Crystal, Symmetry, Theory, Bandwidth of hyperbolic dispersion [eV], Mean interband ε″ (800–2500 nm)
SrPd3Pt2, P6/mmm, r2SCAN, 0.00, 41
MgPd3Al2, P4/mmm, r2SCAN, 0.00, 19